DFT results

formula & system & theory & remark & result \\
\hline
InAs (F-43m) with Sn on 1.56% of the In sites (2.8×10²⁰ cm⁻³) & periodic array of neutral dopants, at the undoped r2SCAN+rVV10 lattice, no spin-orbit coupling & LAK on r²SCAN geometries & the same calculation in HSE06 missed its lab check & ΔE$_{BM}$ (pristine host, rigid-band model, equal electron density) 1.153 eV; m*$_{opt}$ (undoped host, rigid bands, same electron concentration) 0.242 m_e; unscreened free-carrier plasma energy from rigid filling of the undoped host's conduction bands to the same electron concentration 1.26 eV \\
CH$_3$C(CH$_2$)C(CH$_3$)CHO/Ru(10$\bar{1}$5) adsorption system & - & rev-vdW-DF2 & - & d(C_ads–Ru_surf), shortest 2.16 Å; d(O_ads–Ru_surf), shortest 1.99 Å; maximum C-C bond length within the adsorbate 1.52 Å; d(C–O) in the adsorbate 1.34 Å \\
gas-phase reaction SiCl(CH3)3 + SiH3OSiOSiH3 → Si(CH3)3(SiCl(OSiH3)2) & second reactant: a molecular model of a twofold Si, which is a silylene; surface modeled: silica & r²SCAN-D4//ωB97X-D3(BJ) & not checked against measurements & ΔH of reaction at 298 K -147.0 kJ/mol \\
t-Te & Zn interstitial defect (Zn$_{\mathrm{i}}$) & r²SCAN+rVV10 with HSE06 band edges & a lower state may be missing; a further charge may be stable; this method missed its lab check & highest stable charge state 2 e; q$_{min}$ (lowest stable charge state) 0.00 e \\
TiN(111), with a full layer of O in the places of the next N, and H on one O in three & reaction O-H* + MoO2Br2 → O-MoO2Br* + HBr, 0.93 nm² cell, gas at 10 Pa & transition-state theory on rev-vdW-DF2//r²SCAN+rVV10 & this method missed its lab check on sticking probabilities; crowded by its periodic images; the adsorbed molecule is an ion; the path was followed in a higher electronic state & k$_B$ T² d ln k/dT for the reaction from the adsorbed state at 250 °C 0.86 eV; log10 k$_{fwd}$ (k$_{fwd}$ in s⁻¹, adsorbed reactant) at 250 °C 4.3 \\
clean p(2×2)-reconstructed Si(100) surface with asymmetric dimers & GeCl4 adsorbed, 1.18 nm² supercell & HSE06-D3(BJ)//r²SCAN+rVV10 & not checked against measurements; a lower, reacted state exists & adsorption energy for molecular (undissociated) adsorption, negative if favorable -0.65 eV \\
gas-phase dissociative ionization e⁻ + La(iPrCp)3 → La(iPrCp)2 + iPrCp⁺ (rearranged) + 2 e⁻ & - & r²SCAN-D4//ωB97X-D3(BJ) & not checked against measurements & thermochemical reaction threshold ΔE(0 K) 11.04 eV \\
α-cristobalite SiO$_2$(101) surface with 4.9 single silanol groups per nm² & Al atom (in C2H6Al; bonded to 2 C, and to 2 O of the surface) of the adsorbed product of the step O-SiMe3* + AlMe3 → O-AlMe2* + SiMe4 (earlier: SiMe3(NMe2) binds at O-H and loses NMe2 as HNMe2), adsorbate coverage of 0.61 per nm² & HSE06 ΔSCF on r²SCAN+rVV10 geometries & its lab check passed, but had no case like this; its calibration, in a metal, may not carry over; the product may have lower forms & binding energy E$_b$ of the aluminum 2p3/2 level with respect to the vacuum level of the surface without adsorbates (calibrated to one measured line) 79.04 eV \\